First-principles data

Q: What does optB86b-vdW on r²SCAN geometries give for dissolved Na in W [Im-3m] (remark: the same calculation in r2SCAN missed its lab check on differences between solutes)?
A: The activation energy for vacancy-mediated diffusion at equilibrium, referenced to the most stable site is 4.74 eV.